HSE06 on r2SCAN geometries gives tin replacing carbon at the Shockley partial of 30° character in C [No. 227] (Burgers vector 1/6⟨112⟩, line along ⟨110⟩, glide plane (111), core structure: glide set, with its core atoms paired along the line, one defect per 10.1 Å of line) (remark: not checked against measurements) an equilibrium charge state q at the dislocation core for E_F = E_VBM + E_g/2 of 0.00 e, a ground-state charge of the defect in bulk material away from the dislocation, E_F at the middle of the band gap of 0.00 e, a +1/0 charge-state transition energy at the dislocation core, referenced to the bulk valence band edge of 0.26 eV, a 0/-1 charge-state transition energy at the dislocation core, referenced to the bulk valence band edge of 4.12 eV and a -1/-2 charge-state transition energy at the dislocation core, referenced to the bulk valence band edge of 4.34 eV. HSE06 on r2SCAN geometries predicts that interstitial Cu at the Ga core of the perfect 60° dislocation in GaAs [F-43m] (Burgers vector 1/2⟨110⟩, line along ⟨110⟩, glide plane (111), core structure: glide set, with a 5/7 ring and a single period, one defect per 16.0 Å of line) (remark: not checked against measurements) has an equilibrium charge state q at the dislocation core for E_F = E_VBM + E_g/2 of -1 e and a ground-state charge of the defect in bulk material away from the dislocation, E_F at the middle of the band gap of 1 e. HSE06 on r2SCAN geometries gives Mo on Si's site at the C core of the basal 90° Shockley partial in SiC [P63mc] (4H polytype, Burgers vector 1/3⟨1-100⟩, line along ⟨11-20⟩, glide plane (0001), core structure: glide set, with the double-period reconstruction, one defect per 12.3 Å of line) (remark: not checked against measurements) an equilibrium charge state q at the dislocation core for E_F = E_VBM + E_g/2 of 0.00 e, a ground-state charge of the defect in bulk material away from the dislocation, E_F at the middle of the band gap of 0.00 e, a +1/0 charge-state transition energy at the dislocation core, referenced to the bulk valence band edge of 0.99 eV, a 0/-1 charge-state transition energy at the dislocation core, referenced to the bulk valence band edge of 1.89 eV, a bulk defect level (+2/+1) above E_v of 0.54 eV and a bulk defect level (+1/0) above E_v of 1.19 eV.